Ti2SSe2Te in P3m1 by rVV10 → lowest optical phonon at the zone centre (negative if imaginary) 27.10 cm⁻¹
FeSi-type MnSi, (001) plane strained biaxially by +1.5% by DFT (PBEsol) → lowest optical phonon at the zone centre (negative if imaginary) 206.9 cm⁻¹